Computed values

formula; space group; system; method; remark; result
reaction Cu(P(CH3)3)(acac)* → Cu(P(CH3)3)* + acac* on Al/Cu-terminated θ-CuAl2(101); -; acac: acetylacetonate; r2SCAN+rVV10//rev-vdW-DF2; this method puts whole depositions too far uphill; energy change of the surface reaction, each species adsorbed on its own -1.24 eV
gaseous RhCp; -; name: (cyclopentadienyl)rhodium; binary-encounter-Bethe (BEB) theory on G0W0 levels//ωB97X-D3(BJ); not checked against measurements; "k_ion (Maxwellian electrons, kBT = 2 eV) 1.9e-15 m³/s; k_ion (Maxwellian electrons, kBT = 3 eV) 9.8e-15 m³/s; k_ion (Maxwellian electrons, kBT = 5 eV) 4.4e-14 m³/s; k_ion (Maxwellian electrons, kBT = 10 eV) 1.8e-13 m³/s"
tetragonal PbTiO₃; #99; substitutional Ir impurity at the Ti site; DFT-r2SCAN; -; "d_min(Ir–O), q = -1 2.02 Å; magnitude of the Ir displacement from its lattice site for defect charge -1 0.37 Å; d_min(Ir–O), q = -3 2.00 Å; magnitude of the Ir displacement from its lattice site for defect charge -3 0.27 Å"
monoclinic ZrO₂; #14; pair made of a substitutional Cl impurity at the O site and a substitutional Nb impurity at the Zr site, charge +1, spin 1/2, on the O site with 3 Zr at a mean 2.09 Å, about C1 symmetry, nucleus: Zr with 7 O at 2.05 to 2.26 Å, 3.48 Å from the atom with the most spin; DFT-HSE06; not checked against measurements; "⁹¹Zr nuclear quadrupole coupling constant (NQCC) -22.3 MHz; asymmetry parameter η 0.47"
clean Al(111) single-crystal surface; -; ordered monolayer of the thiol C4H10S (R-SH → RS* + ½ H2, R = butyl), 4.84 molecules per nm², 1 per cell; BEEF-vdW on rev-vdW-DF2 geometries; "this kind of calculation missed its lab check; such changes were mostly too negative; a thicker slab binds a little more weakly"; work function difference (coated minus uncoated) -0.89 eV
amorphous In-Ga-Zn oxide (In:Ga:Zn = 1:1:4); -; "Zn atom (bonded to 4 O; 3.32 Å from the defect) at an O vacancy holding one H (charge -1; as H on metal; the missing O was bonded to 1 In and 2 Zn; nearest metals Zn at 1.6 Å, Zn at 1.8 Å, In at 1.8 Å, In at 2.8 Å and Zn at 2.8 Å)"; DFT-r2SCAN; "not checked against measurements; a learned potential made the glass; metals trap two of the electrons, and in HSE06 such forms are almost never as stable as charge +1; without the cell's charged background, about 0.2 eV higher per unit of positive charge; with the core hole its sign may differ"; "initial-state Zn 1s core-level shift (CLS) from the mean Zn binding energy in the defect-free film -0.44 eV; defect-induced initial-state shift in the Zn 1s binding energy of the same atom 0.04 eV"
interstitial H near the SiO₂/(001) Si interface stretched biaxially by 1.5%; -; 1.2 Å into the amorphous SiO2 from interface 1, bonded to 1 Si at charge +1, bonded to 1 H at charge -1; DFT-HSE06; "one site in one model; shallow levels aren't counted; includes a wider rearrangement of the stack"; stable charge state throughout the Si band gap 1 e
interstitial O defect in the near-interface region of an amorphous Al₂O₃/bixbyite In₂O₃(001) stack; -; 0.4 Å into the amorphous Al2O3 from interface 2, bonded to 2 Al + 1 In at charge +2, bonded to 4 Al at charge -2; DFT-HSE06; "one site in one model; the defect moves or rebonds away from this site; its depth differs with its charge; this method missed its lab check; includes rebonding"; "vertical level above valence band of bixbyite In2O3 (charge +1 to 0) 2.93 eV; Franck-Condon relaxation energy in charge state 0 after the vertical transition from +1 1.87 eV; ΔQ (+1/0) 19.0 amu^½ Å"
Y_i in a-C:H with 36 at.% H; -; mean over cells' lowest sites; DD-PBE0 on r2SCAN geometries; "not checked against measurements; the glass is a bond-switching model; an electronic state is unsure; charge or spin leaves the guest in some cells"; (+2/+1) thermodynamic transition level above the valence band edge 0.03 eV
reaction SiH₂(OH)-SiH₃ + NH₂O⁻ (Si-Si cleavage, aqueous, Si cluster model); -; 3 further explicit waters, etchant at 1 mol/L, associative path; ωB97M-V/C-PCM//B3LYP-D4; "this method missed its lab check; the change with temperature is unreliable"; log10 of the Eyring rate constant per bond (s⁻¹) at 80 °C and 1 M etchant 8.2
uncovered (0001) face of ruthenium; -; band of the C-H stretch of CH bonded to two C and Ru (4 modes per cell) at the reacting site before the step C5H5* → C5H4* + H* (earlier: Cp is adsorbed alone), 1.0 nm² cell; r2SCAN+rVV10; -; "mean bond length ⟨r⟩ of the stretching bonds 1.085 Å; k∥ (Cartesian, interatomic, along the bond) 32.6 eV/Å²"
a-In-Ga-O (cation ratio In:Ga = 3:1); -; "O atom (bonded to 2 In and 1 Ga; 2.59 Å from the defect) at interstitial H (charge -1; as a hydroxyl; nearest metals In at 2.5 Å, Ga at 2.7 Å, In at 2.8 Å, In at 2.8 Å and In at 3.1 Å)"; HSE06 on r2SCAN geometries; "such values missed their lab check; a learned potential made the glass; metals trap two of the electrons, and in HSE06 such forms are almost never as stable as charge +1"; ¹⁷O quadrupole coupling constant (C_Q) 5.22 MHz
BH2 adsorbed on Rh(111) precovered with 11.9 F per nm²; -; 1.01 nm² cell; rev-vdW-DF2; -; "nearest surface Rh distance from adsorbate B 2.09 Å; nearest surface Rh distance from adsorbate H 1.67 Å; maximum B-H bond length within the adsorbate 1.42 Å"
orthorhombic Sb₂Se₃; #62; substitutional Cd impurity at the Sb site, on the 4c site with 6 Se neighbours at a mean 2.95 Å, with the pure elements as reservoirs; rev-vdW-DF2 with HSE06 band edges; not checked against measurements; "midgap formation energy -0.14 eV; favoured charge state with the Fermi energy at the middle of the band gap -1 e"
o-HfO₂; #29; substitutional Si impurity at the Hf site, net spin 1 μB at charge -1 and 0 μB at charge -2; HISS; such barriers missed their lab check, and real ones can be far lower; "Eb,n (classical, CC diagram, q = -1 before capture) 0.01 eV; electron capture barrier from Marcus theory (initial charge state -1) 0.02 eV"
ZrO₂ in the antipolar Pbca structure, dual-substituted on the cation sublattice with 6.25% Ba and 12.5% Nb; -; stress-free, one quasi-random Zr26Nb4Ba2O64 cell; HSE06 on r2SCAN+rVV10 geometries; not checked against measurements; relative energy with respect to the ferroelectric Pca2_1 phase -10.1 meV per formula unit
gaseous AlMe2Et; -; name: ethyldimethylaluminium; G0W0@ωB97X-D3(BJ)//ωB97X-D3(BJ); not checked against measurements; "binding energy of occupied level 8, counted from the highest, with levels of like energy grouped 15.0 eV; binding energy of occupied level 9, counted from the highest, with levels of like energy grouped 19.9 eV; binding energy of occupied level 10, counted from the highest, with levels of like energy grouped 21.8 eV; binding energy of occupied level 11, counted from the highest, with levels of like energy grouped 23.7 eV"
diffusion of N_i along the (101) twin interface in NiSi (MnP type); -; -; RPBE; "not checked against measurements; some host atoms leave their sites in the lowest form"; barrier height for diffusive migration along [1̄01] 1.64 eV
a-In-Zn-O (cation ratio In:Zn = 1:3); -; "In atom (bonded to 5 O; to 6 O without the defect; 2.73 Å from the defect) at an O vacancy (charge +2; the missing O was bonded to 3 In and 1 Zn; nearest metals In at 2.0 Å, Zn at 2.3 Å, In at 2.4 Å, In at 2.7 Å and In at 3.5 Å)"; DFT-r2SCAN; "such values missed their lab check, which had only other elements; a learned potential made the glass; includes a lasting rearrangement of the glass; the sign means little, as η is near 1"; "¹¹⁵In quadrupolar coupling constant C_Q 180 MHz; electric field gradient asymmetry parameter 0.98"
Si(100)-(2×1) with every dimer capped by one NH₂ and one H, the NH₂ groups aligned on one side of the row; -; "O atom (in C5H2F6O2; bonded to H and C; accepting an H bond from N, donating an H bond to O) of reacted hexafluoroacetylacetone (enol) (inserted into a surface Si-Si bond), coverage 0.85 per nm²"; r2SCAN+rVV10; other products may be lower; "O-H bond distance 0.98 Å; O-C bond distance 1.35 Å; H-bond distance as acceptor, measured to the H on the donor N 2.10 Å; r(H···O) as hydrogen-bond donor 1.80 Å; Δz above the uppermost heavy atom of the adsorbate-free surface 1.7 Å"
α-Al₂O₃; #167; pair made of a substitutional Ga impurity at the Al site and a substitutional N impurity at the O site, charge +2, spin 1/2, about C1 symmetry, nucleus: Al with 5 O at 1.84 to 1.98 Å and 1 N at 1.96 Å, 1.96 Å from the atom with the most spin; r2SCAN on HSE06 geometries; the isotropic part lacks core polarization; "isotropic hyperfine parameter a for ²⁷Al -20.7 MHz; axial part b of the aluminum-27 hyperfine interaction (A∥ = A_iso + 2b) 0.38 MHz"
reaction Ir(MeCp)(cod)* → Ir(cyclo[CCH2CH2CHCHCH2CH2CH])(MeCp)* + H* on Ir(211) precovered with 7.7 O per nm²; -; 1.82 nm² cell, cod: 1,5-cyclooctadiene; RPBE//rev-vdW-DF2; an adsorbed state may be short-lived; activation energy from the adsorbed reactant 4.96 eV
Ge(111):H (1 H per top Ge); -; etch step (*Ge)GeH2(OH) + HCl(g) → *GeH + GeH2Cl(OH)(g) (HCl breaking the last Ge-Ge back bond), 1.25 nm² cell; r2SCAN+rVV10; not checked against measurements; "binding energy of the reactant to the surface (negative if bound) -0.41 eV; energy of the separated products relative to the separated reactants -0.19 eV; adsorbed product complex energy with respect to the isolated reactants -0.43 eV; desorption energy of the gas-phase product 0.25 eV"
vapor-phase protonolysis of Mo(N(CH₃)₂)4 with N₂H₄, yielding Mo(N(CH₃)₂)3(NH₂NH) + HN(CH₃)₂; -; -; PBE0-D3(BJ)//ωB97X-D3(BJ); the same calculation in ωB97M-V missed its lab check on activation energies; enthalpic barrier at 298 K from infinitely separated reactants along the singlet reaction path 40.7 kJ mol⁻¹
Al2O3 on Si(001); -; "O atom (bonded to 3 Al at 1.76 to 1.99 Å; 2.4 Å from the defect's centre; 5.1 Å into the amorphous Al2O3 from the interface) at an O vacancy (charge 0; 6.7 Å into the amorphous Al2O3 from the interface) in a stack"; r2SCAN ΔSCF on HSE06 geometries; "atoms' shifts narrowly missed their lab check; one small model of the interface; includes a wider rearrangement of the stack"; O 1s XPS peak shift toward higher binding energy from the average position inside the amorphous Al₂O₃ before the defect is introduced -0.51 eV
Ti on W's site in amorphous Ni55W45; -; mean over sites; RPBE on r2SCAN geometries; "the same calculation in r2SCAN missed its lab check; a learned potential made the glass; only 1 site gave a value; sites were chosen for an easy hop of the host's atom"; ΔQ relative to W self-diffusion (ΔEm − Eb, vacancy mechanism, Eb > 0 for attraction) -0.64 eV
gaseous SiHClI2; -; name: chlorodiiodosilane; G0W0@ωB97X-D3(BJ)//ωB97X-D3(BJ); not checked against measurements; "binding energy of occupied level 9, counted from the highest, with levels of like energy grouped 21.4 eV; binding energy of occupied level 10, counted from the highest, with levels of like energy grouped 22.2 eV; binding energy of occupied level 11, counted from the highest, with levels of like energy grouped 25.9 eV"
gaseous As(NH2); -; name: amidoarsenic; binary-encounter-Bethe (BEB) theory on G0W0 levels//ωB97X-D3(BJ); "not checked against measurements; a ground state's spin is unsure"; "electron-impact TICS at 50 eV 7.10 Å²; electron-impact TICS at 70 eV 7.17 Å²; electron-impact TICS at 100 eV 6.72 Å²; electron-impact TICS at 200 eV 5.07 Å²; electron-impact TICS at 500 eV 2.86 Å²; electron-impact TICS at 1000 eV 1.71 Å²"
zincite (ZnO); -; Pt interstitial defect, in the lowest form on its migration path; DFT-PBEsol; "a rival form or path lies close; not checked against measurements"; relaxation volume in charge state 0 19.0 Å3
(101) surface of α-cristobalite SiO₂ with 4.9 Q³ silanols/nm²; -; band of the Si-O stretch of OH bonded to Hf and Si (one mode per cell) at the reacting site after the step O-HfI3* + NH3 → O-HfI2(NH2)* + HI (earlier: HfI4 binds at O-H and loses I as HI), 1.6 nm² cell; DFT-PBEsol; "not checked against measurements; another conformer than in r2SCAN+rVV10; the product may have lower forms; rough, from few k-points"; sum of the two in-plane components of the infrared intensity per cell 210 km/mol
shorted capacitor with a tetragonal PbTiO₃ (001) ferroelectric layer (P4mm) on SrRuO₃(001) and under SrMoO₃(001), each electrode SrO-terminated at the film; -; 17 cation planes thick, ending in TiO2, cubic perovskite SrRuO3 and cubic perovskite SrMoO3 strained to fit the film, abrupt single-domain model, polarized away from the top interface, at the interface that the polarization points away from; r2SCAN+rVV10; not checked against measurements; "N_contacts/A for Ti(film)–Sr(electrode) 26.6 per nm²; min. contact length (film Ti to electrode Sr) 3.35 Å; mean interfacial bond length between film Ti and electrode Sr 3.35 Å; N_contacts/A for Pb(film)–Sr(electrode) 6.6 per nm²; min. contact length (film Pb to electrode Sr) 4.06 Å; mean interfacial bond length between film Pb and electrode Sr 4.06 Å"
B_Si–H complex near the Si(001)/HfO₂ interface; -; 3.1 Å into the Si from interface 1, the upper (001) face of Si against HfO2; HISS; "one site in one model; the passivant doesn't stay bonded at the defect; its depth differs with its charge; not checked against measurements"; defect passivation energy with chemical potentials set by H₂ molecules (Fermi energy at Si midgap, negative if exothermic) 0.01 eV